{"formula": "BAl₂As₂Sb", "sg": "I-4m2, tetragonal", "xc": "GGA-PBE", "remark": "doubtful: the gap is so narrow that the bands may be inverted", "m_e* [m_e]": 0.21}
{"formula": "rutile tin dioxide", "case": "+3% (001) biaxial strain", "lab value": "unstrained SnO2 (P42/mnm): electron mass = 0.3 m_e (density-of-states)", "xc": "mBJ", "m_e* [m_e]": 0.29}
{"formula": "CdSnSSe", "sg": "R3m", "case": "on the lattice of PbSnSSe", "xc": "GGA-PBEsol", "remark": "doubtful", "m_e* [m_e]": 0.19}
{"formula": "rock-salt sodium bromide", "sg": "Fm-3m, cubic", "case": "-1.5% (110) biaxial strain", "xc": "LDA", "m_e* [m_e]": 0.30}
{"formula": "zinc-blende boron phosphide", "sg": "F-43m, cubic", "case": "+3.38% shear, axes [110] and [001]", "lab value": "unstrained BP (zincblende, F-43m): electron mass = 0.67 m_e (300 K)", "xc": "GFN1-xTB (tight binding)", "remark": "doubtful", "m_e* [m_e]": 0.52}
{"formula": "KSe₃Br", "sg": "R3m, rhombohedral", "xc": "GGA-PBEsol", "remark": "doubtful", "m_e* [m_e]": 1.41}
{"formula": "B1 strontium selenide", "case": "uniaxial strain ε = +1.5% along [001]", "xc": "WC", "remark": "doubtful", "m_e* [m_e]": 0.38}
{"formula": "B₃P₂N", "sg": "Imm2, orthorhombic", "xc": "GGA-PBE", "m_e* [m_e]": 0.40}
{"formula": "CdCSe₃", "sg": "R-3c, rhombohedral", "xc": "r²SCAN", "m_e* [m_e]": 0.34}
{"formula": "NaCl (sodium chloride)", "xc": "GGA-PBE", "m_e* [m_e]": 0.40}
{"formula": "Rb₄BrF₃", "sg": "Pm-3m, cubic", "xc": "GGA-PBE", "m_e* [m_e]": 0.48}
{"formula": "GaBNAs", "sg": "P-6m2, hexagonal", "xc": "r2SCAN+rVV10", "remark": "doubtful: the gap is so narrow that the bands may be inverted", "m_e* [m_e]": 0.10}